Calculated properties

MoMnPd4 (P4/mmm, #123) / r²SCAN / quadrupole coupling size (Mn) 18.8 MHz / highest NQR line (Mn) 5.64 MHz
CdMnIn4S8 (P-4, #81) / r²SCAN+rVV10 / electron mass (in the ab plane) 0.25 m_e / electron mass (along c) 0.27 m_e